formula; space group; system; experimental value; method; remark; calculated bandgap energy [eV]
Y₂TiMoO₈; I4̄, No. 82; -; -; r2SCAN meta-GGA; -; 2.77
RbKAgSb; Ama2, No. 40; -; -; HSE12; -; 1.93
Mg₂CdBN₃; P6₃/mmc, No. 194; -; -; B3LYP; -; 1.18
TaPd; P4/nmm; +3% biaxial strain in the (001) plane, other dimensions held; -; HSE06 hybrid DFT; -; 0.00
Mg₂PdSi₂; P4/mbm, No. 127; -; -; r2SCAN meta-GGA; -; 0.00
ZrTi₃Ag₄In₄; P4̄3m, No. 215; -; -; evGW@r2SCAN; doubtful: the gap is so narrow that the bands may be crossed or inverted; 0.08
Cu2OSe; I-42d; -; -; optB88-vdW; -; 0.00
Ga₇P₂As₂Sb₃; R3m, No. 160; -; -; r2SCAN0; -; 1.04
silicon ditelluride; I4̄2d, No. 122; -; -; HSE06 hybrid DFT; -; 1.75
Ga₂Al₂PN₃; R3m, No. 160; -; -; HSE12s; -; 0.00
L12 TiNi3; Pm-3m; -; -; MS-PBEl; -; 0.00
Li₂SiSe₃; Imm2, No. 44; -; -; HSE12+SOC; -; 2.11
CoNiSi2; Pmc21; -; -; rev-vdW-DF2; -; 0.00
ZnHg₄Se₅; I4̄m2, No. 119; -; -; r2SCAN meta-GGA; -; 0.00
Rb₂CaMgF₆; Fm3̄m, No. 225; under 1.5 GPa pressure; -; HISS; -; 10.52
GaAl₂PAs₂; I4̄m2, No. 119; under uniaxial strain of +2% in the [001] direction; -; HSE06 hybrid DFT; -; 2.01
LiAgTe; Cmme; -; -; MGGAC; -; 2.30
InGa₂AlSb₄; Amm2, No. 38; -; -; DFT (PBEsol); doubtful: the gap is so narrow that the bands may be crossed or inverted; 0.04
BaFCl; P4/nmm, No. 129; using the EuFCl cell parameters; -; mBEEF; -; 6.09
CoBiS; Pmn2₁, No. 31; (010) in-plane biaxial strain of +2.25%; -; WC; -; 0.00
CuAl₂Se₃Br; Cm, No. 8; -; -; r2SCAN meta-GGA; -; 1.63
Hf2N2Se; Immm; on the lattice of Hf2N2S; -; HSE06 hybrid DFT; -; 2.91
Sc₃MgGa₂; P4/mmm, No. 123; -; -; HSE06 hybrid DFT; -; 0.00
La₂SrSnO₆; R3̄, No. 148; -; -; HSEsol; -; 5.23
KZrPO₅; C2/c, No. 15; -; -; HSE06 hybrid DFT; -; 5.61
lithium fluorosilicate; P3̄1m, No. 162; -; -; HSE06 hybrid DFT; -; 11.21
ZrTiAu; Imma, No. 74; using the ZrTiIr cell parameters; -; r2SCAN meta-GGA; -; 0.00
Ga4P3As; P-43m; -; GaP0.75As0.25 (alloy, F-43m): band gap 2.12 eV (300 K, indirect, single-crystal epitaxial film, optical measurement); PBEsol+D3(BJ); -; 1.23
NiSbAs; P21/c; -; -; PBEsol+DMFT; -; 0.00
TiGeSi₂O₈; Immm, No. 71; -; -; DFT (PBEsol); -; 1.62
YHfRu₂; P4/mmm, No. 123; -; -; WC; -; 0.00
CrAg5; Cmmm; -; -; DFT (PBEsol); -; 0.00